Simulation summary

porous organosilicate glass (SiCOH) with a CH3:Si ratio of 2:3 (Si<sub>27</sub>C<sub>18</sub>O<sub>45</sub>H<sub>54</sub> model), one Xe atom, in the limiting constriction of one cell, whose centre lies 2.52 Å from the nearest atom of the undistorted network, shortest contact 3.04 Å for Xe···H; r2SCAN+rVV10 (remark: the glass is a bond-switching model; the top is approximate, as no saddle converged); length of the hop over the barrier 5.2 Å; largest net move of an atom of the glass in the hop over the barrier 0.4 Å; barrier of that single hop from its shallower side (at coarser settings) 0.09 eV; barrier of that single hop from its deeper side (at coarser settings) 0.12 eV
Si<sub>32</sub>P<sub>4</sub>O<sub>74</sub> supercell representing PSG with Si/P = 8, one NO molecule, at the bottleneck of one simulation cell, within a ring of 9 Si, 1 P and 10 O, centered 2.25 Å from the nearest atom of the unperturbed glass, shortest contact N···O 2.37 Å; r2SCAN+rVV10 (remark: the glass is a bond-switching model; the search can miss sites where the gas takes an electron or reacts); length of the hop over the barrier 3.1 Å; largest net move of an atom of the glass in the hop over the barrier 0.9 Å; barrier of that single hop from its shallower side (at coarser settings) 0.09 eV; barrier of that single hop from its deeper side (at coarser settings) 0.54 eV
densified glassy SiO<sub>2</sub>, one HF molecule, single-cell bottleneck in a ring containing 6 silicon and 6 oxygen atoms, center-to-nearest-atom distance 1.8 Å in the pristine glass, closest approach 1.38 Å between H and O; r2SCAN+rVV10 (remark: the glass is a bond-switching model); length of the hop over the barrier 3.7 Å; largest net move of an atom of the glass in the hop over the barrier 0.5 Å; barrier of that single hop from its shallower side (at coarser settings) 1.15 eV; barrier of that single hop from its deeper side (at coarser settings) 1.17 eV
amorphous SiOCN with 11% H (modelled as Si40O40N18C10H14), one N2 molecule, at one cell's bottleneck, in a ring of 10 Si, 2 C, 2 N and 6 O atoms, centred 2.19 Å from the nearest atom of the undisturbed glass, closest contact N to H 2.31 Å; r2SCAN+rVV10 (remark: the glass is a bond-switching model; for the intact gas, which may also react with the glass); length of the hop over the barrier 6.3 Å; largest net move of an atom of the glass in the hop over the barrier 0.5 Å; barrier of that single hop from its shallower side (at coarser settings) 0.78 eV; barrier of that single hop from its deeper side (at coarser settings) 1.09 eV
HfSiO<sub>4</sub> glass, one H2O molecule, at the bottleneck of one simulation cell, within a ring of 2 Hf, 5 Si and 7 O, centered 1.82 Å from the nearest atom of the unperturbed glass, shortest contact H···O 1.77 Å; r2SCAN+rVV10 (remark: a learned potential made the glass; for the intact gas, which may also react with the glass); length of the hop over the barrier 2.3 Å; largest net move of an atom of the glass in the hop over the barrier 0.6 Å; barrier of that single hop from its shallower side (at coarser settings) 0.08 eV; barrier of that single hop from its deeper side (at coarser settings) 1.23 eV
amorphous SiC:H with a hydrogen content of 42 at.% (simulation cell Si<sub>40</sub>C<sub>44</sub>H<sub>60</sub>), one CO molecule, in the limiting constriction of one cell, whose centre lies 1.62 Å from the nearest atom of the undistorted network, shortest contact 2.02 Å for O···H; r2SCAN+rVV10 (remark: the glass is a bond-switching model; for the intact gas, which may also react with the glass); length of the hop over the barrier 4.3 Å; largest net move of an atom of the glass in the hop over the barrier 0.5 Å; barrier of that single hop from its shallower side (at coarser settings) 0.38 eV; barrier of that single hop from its deeper side (at coarser settings) 0.60 eV
a-C:H (36 at.% H, C<sub>96</sub>H<sub>54</sub>), one H2 molecule, in the limiting constriction of one cell, whose centre lies 1.87 Å from the nearest atom of the undistorted network, shortest contact 1.81 Å for H···H; r2SCAN+rVV10 (remark: the glass is a bond-switching model); length of the hop over the barrier 4.4 Å; largest net move of an atom of the glass in the hop over the barrier 0.2 Å; barrier of that single hop from its shallower side (at coarser settings) 0.29 eV; barrier of that single hop from its deeper side (at coarser settings) 0.34 eV
organosilicate glass (SiCOH) with 25% of the bridging O atoms replaced by CH<sub>2</sub> (Si<sub>32</sub>C<sub>16</sub>O<sub>48</sub>H<sub>32</sub> supercell), one CO2 molecule, at one cell's bottleneck, in a ring of 8 Si, 2 C and 6 O atoms, centred 2.06 Å from the nearest atom of the undisturbed glass, closest contact C to H 2.25 Å; r2SCAN+rVV10 (remark: the glass is a bond-switching model); length of the hop over the barrier 3.9 Å; largest net move of an atom of the glass in the hop over the barrier 0.4 Å; barrier of that single hop from its shallower side (at coarser settings) 0.21 eV; barrier of that single hop from its deeper side (at coarser settings) 0.88 eV
Si<sub>22</sub>C<sub>22</sub>O<sub>33</sub>H<sub>66</sub> model of organosilicate glass (SiCOH) with a methyl-to-silicon ratio of 1, one HCl molecule, in the limiting constriction of one cell, whose centre lies 1.66 Å from the nearest atom of the undistorted network, shortest contact 1.85 Å for H···H; r2SCAN+rVV10 (remark: the glass is a bond-switching model; a lower path may be missing); length of the hop over the barrier 2.3 Å; largest net move of an atom of the glass in the hop over the barrier 1.3 Å; barrier of that single hop from its shallower side (at coarser settings) 0.03 eV; barrier of that single hop from its deeper side (at coarser settings) 0.20 eV
hydrogenated amorphous silicon carbonitride (SiCN:H) with 39% H (modelled as Si36N22C28H54), one CO2 molecule, at one cell's bottleneck, centred 2.18 Å from the nearest atom of the undisturbed glass, closest contact O to H 2.37 Å; r2SCAN+rVV10 (remark: the glass is a bond-switching model; for the intact gas, which may also react with the glass; the top is approximate, as no saddle converged); length of the hop over the barrier 2.8 Å; largest net move of an atom of the glass in the hop over the barrier 0.6 Å; barrier of that single hop from its shallower side (at coarser settings) 0.01 eV; barrier of that single hop from its deeper side (at coarser settings) 0.32 eV
organosilicate glass (SiCOH) with one methyl group to three Si (modelled as Si30C10O55H30), one NO molecule, at one cell's bottleneck, centred 2.06 Å from the nearest atom of the undisturbed glass, closest contact N to H 2.42 Å; r2SCAN+rVV10 (remark: the glass is a bond-switching model; the search can miss sites where the gas takes an electron or reacts; the gas only turns or shifts at the saddle; the top is approximate, as no saddle converged); length of the hop over the barrier 0.7 Å; largest net move of an atom of the glass in the hop over the barrier 0.8 Å
OH-containing amorphous SiO<sub>2</sub> (OH/Si molar ratio 1/6, cell composition Si<sub>36</sub>O<sub>75</sub>H<sub>6</sub>), one triplet O2 molecule, one cell, at the bottleneck, ring composition Si11O11, d(center–nearest atom, pristine glass) = 1.69 Å, contact d<sub>min</sub>(O···O) = 2.45 Å; r2SCAN+rVV10 (remark: the glass is a bond-switching model; the search can miss sites where the gas takes an electron or reacts); length of the hop over the barrier 2.9 Å; largest net move of an atom of the glass in the hop over the barrier 0.6 Å; barrier of that single hop from its shallower side (at coarser settings) 0.16 eV; barrier of that single hop from its deeper side (at coarser settings) 0.67 eV